Calculated properties

At the r2SCAN+rVV10 level, the band of the Hf-N stretch of N bonded to two C and Hf (mixed with the rock of CH3 bonded to C; skeletal bend at N bonded to two C and Hf; the highest in wavenumber of 3 such; one mode per cell) at the reacting site after the step O-H* + Hf(NEtMe)4 → O-Hf(NEtMe)3* + HNEtMe on OH-terminated α-cristobalite SiO2(101) with 4.9 single Si-OH groups per nm² (supercell cross-section 1.6 nm²) (remark: such values missed their lab check in r2SCAN+rVV10; the product may have lower forms) shows a harmonic wavenumber of 570 cm-1 and a harmonic wavenumber with D in place of H of 495 cm-1.

According to r2SCAN+rVV10, the band of the bend of OH bonded to three Hf (mixed with the bend of OH bonded to two Hf; the higher in wavenumber of 2 such; one mode per cell) at the reacting site after the step O-H* + HfCl4 → O-HfCl3* + HCl on (001) facet of monoclinic HfO2 hydroxylated to 7.6 bridging OH sites per nm² (supercell cross-section 1.1 nm²) (remark: such values missed their lab check in r2SCAN+rVV10; the product may have lower forms) has a harmonic wavenumber of 784 cm-1.

At the r2SCAN+rVV10 level, the band of the rock of SiH3 bonded to C (mixed with the motion of the slab's own bonds; skeletal bend at C bonded to four Si; the lower in wavenumber of 2 such; one mode per cell) at the reacting site after the step SiH4(g) → SiH3* + H* (at the two atoms of one dimer (bare Si and bare C)) on (2×1) reconstruction of clean Si(001) (supercell cross-section 2.4 nm²) (remark: the structure has an imaginary mode, so may not be a minimum; the product may have lower forms) shows a harmonic wavenumber of 537 cm-1 and a harmonic wavenumber with D in place of H of 444 cm-1.

According to PBEsol at r2SCAN's lattice, N_i in 4H-SiC in P63mc (4H polytype, charge -1, C1 symmetry, local vibrational mode: the highest of 2, an asymmetric C-N-Si stretch) has a harmonic wavenumber of 1309 cm-1.

According to DFT-PBEsol, the band of the symmetric Ti-O stretch of O bonded to three Ti (mixed with the motion of the slab's own bonds; the 3rd highest in wavenumber of 3 such; 2 modes per cell) on TiN(111), with a full layer of O in the places of the next N (0.9 nm² cell) (remark: such values missed their lab check in r2SCAN+rVV10; an idealized termination; less sure, as it couples to atoms that were held) has a harmonic wavenumber (intensity-weighted mean) of 304 cm-1.

At the r2SCAN+rVV10 level, the band of the symmetric C-H stretch of CH2 bonded to C and N (2 modes per cell) at the reacting site after the step O-H* + Hf(NEtMe)4 → O-Hf(NEtMe)3* + HNEtMe on Ge(100)-(2×1) with 0.5 ML OH and 0.5 ML H (one of each on every dimer, OH all on one side of the row) (supercell cross-section 1.3 nm²) (remark: the product may have lower forms) shows a harmonic wavenumber (intensity-weighted mean) of 2917 cm-1, an anharmonic wavenumber (Morse estimate) of 2779 cm-1 and a harmonic wavenumber with D in place of H of 2120 cm-1.

According to ωB97X-D3(BJ), gaseous BHBr2 (name: dibromoborane) has a harmonic wavenumber (mode 1 of 6 in ascending order) of 179 cm-1, a harmonic wavenumber (mode 2 of 6 in ascending order) of 618 cm-1, a harmonic wavenumber (mode 3 of 6 in ascending order) of 749 cm-1, a harmonic wavenumber (mode 4 of 6 in ascending order) of 805 cm-1, a harmonic wavenumber (mode 5 of 6 in ascending order) of 1061 cm-1 and a harmonic wavenumber (mode 6 of 6 in ascending order) of 2725 cm-1.

According to rev-vdW-DF2, the band of the antisymmetric N-H stretch of NH2 bonded to Si (one mode per cell) at the reacting site after the step N-H* + MoF6 → N-MoF5* + HF on (0001) face of beta-Si3N4 carrying 6.0 NH2 sites and 6.0 NH sites per nm² (supercell cross-section 1.5 nm²) (remark: such values missed their lab check in r2SCAN+rVV10; the product may have lower forms) has a harmonic wavenumber of 3483 cm-1.